| Crystal | Space group | Theory | Density of states within about 0.4 eV of the Fermi level [states/eV per atom] |
|---|---|---|---|
| Sr2Pt5Cd5 | Amm2 | GGA-PBEsol | 0.414 |